Computed values

Q: What does HSE12s give for ScP (P63/mmc) (started as wurtzite)?
A: The computed bandgap energy is 0.0 eV.
In the lab, ScP (Fm-3m) shows a band gap of 1.1 eV (p to d gap).

Task: estimate the DFT-r2SCAN result for GdBi2O4Cl (P4/mmm) (-3% biaxial strain in the (001) plane).
Answer: lowest optical-branch frequency at the BZ center (negative for an imaginary mode) 61.82 cm⁻¹

Q: What does DFT-HSE06 give for MgZn2Hg2Te5 (Imm2)?
A: The computed bandgap energy is 1.2 eV.

Task: estimate the rVV10 result for HfSeTe (P3m1).
Answer: volume per atom 29 Å³ per atom

Task: estimate the DFT-r2SCAN result for Sb$_{4}$Ta$_{2}$O$_{11}$ (#2) (+3% biaxial strain in the (001) plane, other dimensions held).
Answer: computed smallest direct gap 3.143 eV

Task: estimate the PET-OMat-S (machine-learned potential) result for intermetallic Hf$_{4}$Nb$_{4}$Mo (#139).
Answer: volume per atom 20 Å³ per atom

Q: What does PBE+U give for Ba3B2Cr3O12 (P-62m)?
A: The ΔH$_{f}$ is -2.6 eV/atom.

Q: What does mBJ give for MgZn3Se2Te2 (Cmm2)?
A: The photon energy at which the absorption coefficient reaches 10 μm⁻¹ is 3.538 eV, the reflectance at 589 nm is 19.36 %, the refractive index n (λ = 589 nm) is 2.572, the refractive index n (λ = 193 nm) is 2.118 and the extinction coefficient at 193 nm is 2.124.

Task: estimate the vdW-DF-C09 result for the zinc tin antimonide ZnSnSb$_{2}$ (#122) (+3% uniaxial strain along [100]).
Answer: computed bandgap energy 0.0 eV
In the lab, unstrained ZnSnSb2 (chalcopyrite, I-42d) shows a band gap of 0.4 eV.

Q: What does MACE-MPA-0 (machine-learned potential) give for the copper platinum cobalt oxide CuPtCo$_{2}$O$_{4}$ (#13) (at 4 GPa)?
A: The volume per atom is 10 Å³ per atom.

Q: What does MS-B86bl give for intermetallic Au$_{7}$Al$_{3}$ (#12) (remark: doubtful: it includes the strain energy of another functional's geometry)?
A: The ΔH$_{f}$ is -0.3 eV/atom.

Task: estimate the DFT-PBEsol result for IrCuO4 (I41md).
Answer: lowest optical-branch frequency at the BZ center (negative for an imaginary mode) 123.5 cm⁻¹